* Si(CH2CH2CF3)(OH)2-OSiH3 cluster (modelling a low-k film or a silane monolayer) undergoing Si-O bond cleavage by OH⁻ in water, 3 further explicit waters, etchant at 1 mol/L, associative path: r2SCAN-D4/SMD//B3LYP-D4 (remark: this method missed its lab check) G(reactant complex) − G(separated reactants) at 25 °C -12.1 kJ mol⁻¹, Gibbs free energy of the first transition state (Si-O bond formation) relative to the separated reactants at 25 °C 42.3 kJ mol⁻¹, ΔG_IM relative to the sum of the isolated reactants (adduct intermediate, T = 25 °C) 22.0 kJ mol⁻¹, ΔG‡(TS2) with respect to the separated reactants for Si–O bond scission at 25 °C 37.7 kJ mol⁻¹, ΔG of the product complex vs. separated reactants (25 °C) -20.1 kJ mol⁻¹
* fluorine-passivated Si0.5Ge0.5(100)-2×1 surface with a single F bonded to every dimer atom, etch step (*Ge)(*Si)(*SiF)GeF + HF(g) → (*Ge)(*SiF)GeF2 + *SiH (HF breaking the Ge-Si back bond), at the Ge that starts bonded to F at 1.75, Si at 2.40, Si at 2.47 and Ge at 2.44 Å, whose 2.40 Å bond breaks, 1.22 nm² cell: RPBE//r2SCAN+rVV10 (remark: r2SCAN+rVV10 missed its lab check on barriers; one random arrangement of the alloy) reaction barrier measured from the adsorbed initial state 1.76 eV, ΔE‡ measured from the separated reactants 1.63 eV, reverse activation energy 1.23 eV
* tetragonal SrTiO3(001) with a TiO2 top layer, initially bare, after 2.5 HCl per nm² are adsorbed, removal of one surface atom as H2O(g), 1.21 nm² cell: r2SCAN+rVV10 (remark: not checked against measurements; an upper bound) lowest-energy removal cost among the sites examined, any ligands taken off the surface 1.60 eV
* bare a-Al2O3 surface, C atom (in C2H6In; bonded to 3 H and In; one of 2 alike) of reacted InMe3 (split into C2H6In (on O) and CH3 (on Al)), coverage 0.90 per nm²: HSE06 ΔSCF on r2SCAN+rVV10 geometries (remark: its lab check passed, but had no case like this; one small patch, and a learned potential made the glass; other products may be lower) C 1s BE (vs. E_vac of the adsorbate-free surface, one-point calibration to experiment) 289.43 eV
* Pca2_1 HfO2:(Y,Ti) with 12.5% Y and 6.25% Ti on the cation sublattice and 3.12% charge-compensating V_O on the O sublattice, stress-free, one quasi-random Hf26Y4Ti2O62 cell, uniform polarization reversal with the polar and spacer layers swapping roles: LDA (remark: not checked against measurements; the polar phase is strongly distorted) polarization reversal barrier 59.2 meV per formula unit, relative energy of the reversed state (initial state = 0, dopants not redistributed) 54.4 meV per formula unit, P_s = ΔP/2 along the c axis 42.1 μC/cm2
* the reaction CH2CCH2* → CH2CCH* + H* on Co(0001): optB88-vdW//rev-vdW-DF2 (remark: the same calculation in rev-vdW-DF2 missed its lab check; the program warned about an electronic state; the saddle is mainly another motion than the bond's breaking) intrinsic activation energy of the surface step, from the adsorbed reactant 0.33 eV
* Q³ α-cristobalite SiO2(101) surface (4.9 SiOH nm⁻²), band of the O-H stretch of weakly hydrogen-bonded OH bonded to Si (the lower in wavenumber of 2 such; one mode per cell) at the reacting site before the step O-SiMe3* + MoO2Cl2 → O-MoO2Cl* + SiMe3Cl (earlier: SiMe3(NMe2) binds at O-H and loses NMe2 as HNMe2), 1.6 nm² cell: GGA-PBEsol (remark: such values missed their lab check in r2SCAN+rVV10) ω_harm 3506 cm-1
* Pmc2₁ MgZnO2 with an Zr-for-Mg substitution level of 3.12% (6.6×10²⁰ cm⁻³), ordered alloy, periodic array of neutral dopants, at the undoped r2SCAN lattice, no spin-orbit coupling: r²SCAN (remark: not checked against measurements) Fermi level relative to the conduction band minimum 1.090 eV
* monoclinic HfO2 (P2_1/c), silicon-vacancy pair (Si_{Hf}–Vac_{O}), on the O site with 3 Hf neighbours at a mean 2.08 Å, net spin 1 μB at charge +1 and 0 μB at charge 0, in a metastable form at charge +1: HISS (remark: one charge is never the lowest (negative U); this method missed its lab check) trap level E_t − E_v (0/+) 4.06 eV, trap depth E_c − E_t (0/+) 2.51 eV
* surface reaction Ta(CH3OH)(CH3O)2(NH2)* → Ta(CH3O)2(NH2)* + CH3OH* on the N termination of ε-phase TaN(10-11): RPBE//rev-vdW-DF2 (remark: this method puts whole depositions too far uphill) reaction energy with each species adsorbed separately -1.04 eV
* monoclinic (P21/c) HfO2 with Na on 6.25% of the cation sites and compensating vacancies on 4.69% of the O sites, stress-free, one quasi-random Hf30Na2O61 cell: r²SCAN (remark: not checked against measurements) calculated energy gap (counting any defect levels) 4.2 eV
* single Si adatom on Si(100)-(2×1), with one Cl on each dimer atom: r2SCAN+rVV10 (remark: this method missed its lab check on barriers; a lower site may have been missed; the adatom is metastable, as it's lower once it enters or rearranges the surface; it may sink or react before it hops; relaxed in another spin state, of nearly the same energy; assumes that the spin changes freely along the path) hopping barrier along the easiest diffusion direction 0.453 eV
* unmodified iridium (111), ordered monolayer of the phosphonic acid C12H24F3O3P (R-PO(OH)2 → RPO3H* + ½ H2, R = 12,12,12-trifluorododecyl), 3.93 molecules per nm², 1 per cell: optB88-vdW on rev-vdW-DF2 geometries (remark: not checked against measurements; noisy by about 0.05 eV) substrate work function before coating 5.77 eV
* cubic TiN (Fm-3m), free-standing 1.58 nm diameter [110] nanowire, 62 atoms per repeat, as Ti31N31: RPBE on rescaled r2SCAN geometries largest atomic moment, m_max 0.53 μ_B, algebraically smallest magnetic moment on any atom (largest moment defined as positive) -0.45 μ_B, sum of local magnetic moments per 62-atom cell 0.63 μ_B
* CH3CH2I* decomposition to CH2CH2I* and H* on the (0001) face of ruthenium carrying 2.5 acetylacetonate groups per square nanometer, 1.59 nm² cell, acac: acetylacetonate: rev-vdW-DF2 (remark: this method missed its lab check on clean surfaces' barriers; the barrier may be too high, as the path starts above the reactants' lowest state) intrinsic activation energy of the surface step, from the adsorbed reactant 2.22 eV, transition-state energy relative to the gas-phase reactant 0.61 eV
* bare 4H-SiC(11-20), C atom (in C2H3O2; bonded to 2 O and C, and to C of the surface) of reacted acetic acid (split into C2H3O2 (on C and Si) and H (on C)), coverage 0.93 per nm²: HSE06 ΔSCF on r2SCAN+rVV10 geometries (remark: not checked against measurements; other products may be lower) C 1s binding energy shift relative to C bonded to 2 O and C in gas-phase AcOH -1.95 eV
* clean CoSi2(111) with the surface stacking sequence Si/Co/Si, surface Co atom (bonded to 7 Si, and to N of the adsorbate; 0.4 Å below the adsorbate-free surface's top heavy atom) beside intact adsorbed benzotriazole, coverage 0.91 per nm²: PBEsol ΔSCF on r2SCAN+rVV10 geometries (remark: its lab check passed, but had no case like this; its calibration, in a metal, may not carry over) Co 2p3/2 core-level binding energy relative to E_F (calibrated against one experimental peak) 778.66 eV
* manganese at the coincidence interface joining Rh(111) to a graphene bilayer, substituting on the most compressed Rh site, one solute atom per 0.81 nm², matched at 13:16 surface cells, rotated by 13.9°, graphene strained by -1.6% and -1.6%: r2SCAN+rVV10 (remark: not checked against measurements; an idealized interface, with no sites tried inside the graphene) dopant or impurity segregation energy, bulk Rh substitutional site as zero (negative if trapped) -0.27 eV
* C_O + H near the a-Al2O3/bixbyite-In2O3(001) interface, 0.4 Å into the amorphous Al2O3 from interface 1: HISS (remark: one site in one model; one charge is only metastable; the passivant doesn't stay bonded at the defect; the defect moves or rebonds away from this site; includes a wider rearrangement of the stack; an unsure charge correction; the same calculation in HSE06 missed its lab check) position of the +5/+4 defect level above the bixbyite In2O3 valence band maximum 4.95 eV
* anatase-phase TiO2 in which 1 In and 1 Sb replace Ti atoms in a cell of 16 formula units, lowest arrangement found, stress-free, space group P1, the ideal anatase cell's axes a ≤ b, single domain at 0 K and fixed strain: r2SCAN+rVV10 with PBEsol's Born charges and ε∞ (remark: this method missed its lab check; functionals disagree on whether it's polar; the cell is polar, so this may be a frozen ferroelectric's response) average static dielectric constant 53.6, static dielectric tensor component ε_aa 80.7, static ε_r along b 55.3, static ε_r along c 24.9
* dissociation of adsorbed OH into H and O on the mixed Ni/Si-terminated (111) surface of NiSi at a precoverage of 13.0 O per nm², 1.16 nm² cell: optB88-vdW//rev-vdW-DF2 (remark: the same calculation in rev-vdW-DF2 missed its lab check on clean surfaces' barriers; the layer has a lower arrangement that the search missed; the surface itself rearranges; the layer rearranges into a lower form than its reference; may include a further rebuilding of the surface) ΔΔE_TS (covered − clean, each vs. gas phase) -0.19 eV
* ZrSiO4 (I41/amd), P on Si's site next to a vacancy of O, charge 0, spin 1/2, about Cs symmetry, nucleus: Zr with 7 O at 2.15 to 2.29 Å, with the most spin: PBEsol on HSE06 geometries (remark: hardly checked against measurements for such a metal; much of the isotropic part may be the PAW potential's error; the isotropic part is numerically unsure by about 3 MHz; the orbital term is left out, and may be large; the isotropic part lacks core polarization) a_iso(⁹¹Zr) 11.8 MHz
* c-In2O3, titanium-oxygen pair (Ti_{In}–O_{i}), charge +2, spin 1/2, on the In site with 6 O at a mean 2.19 Å, about C1 symmetry, nucleus: In with 6 O at 2.13 to 2.24 Å, 4.94 Å from the atom with the most spin: HSE (remark: the isotropic part lacks core polarization) principal ¹¹⁵In hyperfine coupling constant of smallest magnitude -4.47 MHz, intermediate-magnitude principal value of the ¹¹⁵In hyperfine tensor -5.77 MHz, largest-magnitude principal value of the ¹¹⁵In hyperfine tensor -5.89 MHz
* ZnF2(110) with an extra ZnF2 formula unit, reaction Zn* + 2 F* + Si(CH3)3(OCH3)(g) → ZnF(OCH3)(g) + SiF(CH3)3(g) at the added Zn atom (originally bonded to 5 F), 1.65 nm² cell: HSE06-D3(BJ)//r2SCAN+rVV10 (remark: r2SCAN+rVV10 missed its lab check on which materials etch) ΔE_rxn per atom removed (overall reaction) 2.01 eV
* As2Se3 (amorphous), reaction As-As + HF → As-F + H-As of one molecule with one As-As bond, at one 2.46 Å bond picked as typical, with the attacked As bonded to 2 Se and 1 As, and the leaving As to 2 Se and 1 As at angles of 88° and 105° to the bond, in the product: r2SCAN+rVV10 (remark: a learned potential made the glass) Bader charge on the attacked As atom 0.94 e, q_Bader(leaving As) 0.62 e, atoms-in-molecules (AIM) net charge of the molecule's fluorine -0.72 e, Bader charge q(H) of the transferred atom -0.21 e
* ZrHfO4 (P2_1), zinc at the zirconium position (Zn_{Zr}), an ordered alloy, in the growth that favours it most, with chemical potentials relative to the elements of -2.18 eV for Zn and -9.04 eV for Zr: r2SCAN with HSE06 band edges (remark: not checked against measurements) E_form at the VBM (q = 0) 3.46 eV, E_form at the VBM (q = -2) 5.97 eV, E_form (E_F at midgap) 0.26 eV
* Si3N4 on the polar faces of GaN, Si atom (bonded to 3 N at 1.77 to 1.85 Å; 0.0 Å from the defect's centre; 5.2 Å into the amorphous Si3N4 from the interface at the N face (000-1) of GaN) at a Si dangling bond (backed by three N) (charge -1; 5.2 Å into the amorphous Si3N4 from the interface at the N face (000-1) of GaN) in a stack: r2SCAN ΔSCF on HSE06 geometries (remark: atoms' shifts narrowly missed their lab check; one small model of the interface; the frozen core made Si's shifts 12% too large in test molecules) ΔBE(Si 2p) vs. the interior mean of defect-free amorphous Si3N4 -2.54 eV
* reaction SiH3N(CH3)2* → N(CH3)2* + SiH3* on Si-terminated NbSi2(10-12) precovered with 3.9 CH3O per nm², 1.53 nm² cell: optB88-vdW//rev-vdW-DF2 (remark: the same calculation in rev-vdW-DF2 missed its lab check on clean surfaces' barriers; an adsorbed state may be short-lived; only an estimate, as no saddle converged; further bonds break past the saddle) intrinsic activation energy of the surface step, from the adsorbed reactant 0.29 eV
* Ag₁ on 1.5% biaxially strained (tensile) monolayer MoS2: rev-vdW-DF2 (remark: the same calculation in r2SCAN+rVV10 missed its lab check on barriers) hopping barrier along the easiest diffusion direction 0.059 eV
* the aqueous equilibrium [Sc(C2HO4)(H2O)5]²⁺ ⇌ [Sc(C2O4)(H2O)5]⁺ + H⁺, ligand, in any protonation state: oxalate: r2SCAN-D4/SMD//B3LYP-D4 with 12 explicit outer waters (remark: the same calculation in ωB97M-V/SMD missed its lab check; the method's mean absolute error on like measurements is 2.6 log units) acidity constant pK_a at 25 °C -3.8
* InAlP2 (P-4m2) with 6.25% of the P sites occupied by S (1.4×10²¹ cm⁻³), ordered alloy, periodic array of neutral dopants, at the undoped r2SCAN lattice, no spin-orbit coupling: LAK on r2SCAN geometries (remark: the same calculation in HSE06 missed its lab check; the sampled k-points may miss some valleys) optical m* for n-type carriers 0.487 m_0, intraband plasma frequency 1.96 eV
* MgF2(110), ligand transfer F* + SiCl4 → Cl* + SiFCl3, which hands Cl to a top Mg atom (originally bonded to 5 F), 1.58 nm² cell: RPBE//r2SCAN+rVV10 (remark: not checked against measurements) energy of the most strongly bound state found relative to the separated reactants 0.06 eV